Simulation summary

Ir [#225], As_Ir by RPBE + defect scattering theory (remark: spin-orbit coupling would change it) -> residual resistivity increase per at.% of defects, dilute limit 4.98 μΩ cm per at.%
cyclo[CH2CH2CH2CH2CH2CH]* to cyclo[CH2CH2CH2CH2CHCH]* + H* over Si-terminated C54-TiSi2(111) by RPBE//rev-vdW-DF2 (remark: not checked against measurements) -> energy change of the surface reaction, each species adsorbed on its own 0.62 eV
hexagonal La2O3 [#164], nearest-neighbor V_O–V_La pair, ground-state configuration in each charge state by HSE06 (remark: the supercell may bias an open shell's anisotropy; not checked against measurements) -> defect level E(-1/-2) − E_v, hydrostatic strain with ΔV/V₀ = -1.5% 4.415 eV, defect level E(-1/-2) − E_v, hydrostatic strain with ΔV/V₀ = +1.5% 4.431 eV, ε(-1/-2) − E_VBM at -2% biaxial (001) strain 4.436 eV, ε(-1/-2) − E_VBM at +2% biaxial (001) strain 4.338 eV, (-1/-2) charge transition level above the VBM at -1% strain under uniaxial stress along [100], most favorable defect orientation 4.385 eV, (-1/-2) charge transition level above the VBM at +1% strain under uniaxial stress along [100], most favorable defect orientation 4.400 eV
amorphous Ga-Zn-O with Ga:Zn = 2:1, O atom (bonded to 3 Ga; 2.67 Å from the defect) at an O vacancy (charge 0; the missing O was bonded to 3 Ga; nearest metals Ga at 1.4 Å, Ga at 1.6 Å, Ga at 2.3 Å, Ga at 3.4 Å and Zn at 3.4 Å) by r2SCAN (remark: such values missed their lab check; a learned potential made the glass) -> ¹⁷O C_Q 5.71 MHz, electric field gradient asymmetry parameter 0.04
atomic N on the Rh(110) surface, 1.6 N atoms/nm², most stable site by rev-vdW-DF2 (remark: this method missed its lab check on pure metals) -> binding energy of N to the surface with respect to gaseous NH3 minus 3/2 H2 (negative when exothermic) 0.58 eV
SiO2(101) (α-cristobalite, 4.9 single silanols/nm²), band of the O-H stretch of weakly hydrogen-bonded OH bonded to Si (one mode per cell) at the reacting site after the step O-MoCl4* + H2O → O-MoCl3(OH)* + HCl (earlier: MoCl5 binds at O-H and loses Cl as HCl), lateral cell size 1.6 nm² by r2SCAN+rVV10 (remark: such values missed their lab check in r2SCAN+rVV10; the product may have lower forms; rough for a hydrogen-bonded group) -> ν_anh (Morse estimate) 3367 cm⁻¹
amorphous In-Ga-Zn oxide (In:Ga:Zn = 3:1:1), H atom (neighbours In at 1.82 Å (which has 4 O), In at 2.17 Å (6 O); nearest O at 2.62 and 2.66 Å) at interstitial H (charge -1; as H on metal; nearest metals In at 1.8 Å, In at 2.2 Å, Ga at 2.6 Å, In at 2.8 Å and In at 3.4 Å) by HSE06 on r2SCAN geometries (remark: such values missed their lab check, which had only other elements; a learned potential made the glass; usually not the lowest form at this charge; includes a lasting rearrangement of the glass) -> ²H QCC (C_Q) 0.061 MHz, electric field gradient asymmetry parameter 0.04
low-density non-crystalline InGaZnO4 (mass density 5.24 g/cm³), O atom (bonded to 1 Ga and 2 Zn; to 1 In, 1 Ga and 1 Zn without the defect; 3.14 Å from the defect) at interstitial H (charge -1; as a hydroxyl; nearest metals Zn at 2.4 Å, Zn at 2.5 Å, Zn at 2.6 Å, In at 3.1 Å and Ga at 3.3 Å) by r2SCAN (remark: not checked against measurements; a learned potential made the glass; metals trap two of the electrons, and in HSE06 such forms are almost never as stable as charge +1; includes a lasting rearrangement of the glass; without the cell's charged background, about 0.2 eV higher per unit of positive charge; with the core hole its sign may differ) -> ΔE_B(O 1s, initial state) with respect to the pristine-film O average -0.79 eV, change in the atom's initial-state O 1s binding energy on introducing the defect -0.25 eV